Calculated properties

According to r²SCAN on r²SCAN+rVV10 geometries, a Si atom (in C4H12NSi; bonded to 2 H and N, and to O of the surface) of the adsorbed product of the step O-H* + SiH2(NEt2)2 → O-SiH2(NEt2)* + HNEt2 on Si(100)(2×1) with 0.5 ML OH and 0.5 ML H paired on each dimer, with OH confined to one side of the row (adsorbate coverage of 0.85 per nm²) (remark: the surface is metastable, as it has a lower form; the product may have lower forms) has an atoms-in-molecules (AIM) charge on Si in the ground state of 2.88 e, an atoms-in-molecules (AIM) charge on Si with the core vacancy present and its charge counted of 2.50 e and an extra electrons in the adsorbate's Bader volumes with the core hole relative to the ground state (overestimate of charge transfer) of 0.28.
According to CCSD(T)//ωB97X-D3(BJ), the gas-phase dissociative ionization e⁻ + InCl(NEt2) → In(NEt2)⁺ + Cl + 2 e⁻ (remark: not checked against measurements) has a thermochemical reaction threshold ΔE(0 K) of 9.17 eV.
According to r²SCAN+rVV10, a freestanding (-111)-oriented monoclinic HfO2 (P21/c) thin film with a thickness of 6 cation layers (2 H2O per face per 44 Å² cell, with 2 La substituting Hf and 1 O vacancy in the same cell, dopants in the central layers) (remark: not checked against measurements) has an energy of solution of lanthanum from hexagonal La2O3, forming monoclinic HfO2 of 1.065 eV per La.
According to RPBE, SiC (P63mc) (hexagonal wurtzite, shear plane (0001), shear direction [1-100], cell otherwise free to deform) (remark: the same calculation in r2SCAN missed its lab check) has a τ_ideal (true shear stress, first peak) of 32.2 GPa.